{"compound": "Sc4CoRh", "space_group": "C2/c, monoclinic", "method": "r2SCAN", "average Bader volume per Sc atom [Å³]": 13.7, "average Bader volume per Co atom [Å³]": 25.5, "average Bader volume per Rh atom [Å³]": 37.4}
{"compound": "Zr6Co7Al16", "space_group": "Fm-3m", "method": "r2SCAN", "average Bader volume per Zr atom [Å³]": 16.2, "average Bader volume per Co atom [Å³]": 25.0, "average Bader volume per Al atom [Å³]": 10.0}
{"compound": "TiNb3C4", "space_group": "Cmmm, orthorhombic", "method": "r2SCAN", "average Bader volume per Ti atom [Å³]": 8.0, "average Bader volume per Nb atom [Å³]": 10.7, "average Bader volume per C atom [Å³]": 11.9}
{"compound": "C12H15F3N4O2Sn", "space_group": "P-1, triclinic", "method": "r2SCAN+rVV10", "average Bader volume per Sn atom [Å³]": 9.9, "average Bader volume per C atom [Å³]": 9.0, "average Bader volume per O atom [Å³]": 16.6, "average Bader volume per N atom [Å³]": 10.9, "average Bader volume per H atom [Å³]": 5.9, "average Bader volume per F atom [Å³]": 17.6}
{"compound": "Ca2Ni3Cu", "space_group": "R-3m, rhombohedral", "method": "r2SCAN", "average Bader volume per Ca atom [Å³]": 12.7, "average Bader volume per Ni atom [Å³]": 16.9, "average Bader volume per Cu atom [Å³]": 16.4}
{"compound": "RbBeP", "space_group": "Pnma", "method": "r2SCAN+rVV10", "average Bader volume per Rb atom [Å³]": 27.9, "average Bader volume per Be atom [Å³]": 2.7, "average Bader volume per P atom [Å³]": 42.0}
{"compound": "YZn3Mn4O12", "space_group": "Im-3, cubic", "method": "r2SCAN+U", "average Bader volume per Y atom [Å³]": 11.6, "average Bader volume per Zn atom [Å³]": 9.3, "average Bader volume per Mn atom [Å³]": 6.7, "average Bader volume per O atom [Å³]": 10.8}
{"compound": "Sr2NiIrO6", "space_group": "P1, triclinic", "method": "r2SCAN+U", "average Bader volume per Sr atom [Å³]": 15.5, "average Bader volume per Ni atom [Å³]": 8.3, "average Bader volume per Ir atom [Å³]": 10.2, "average Bader volume per O atom [Å³]": 12.0}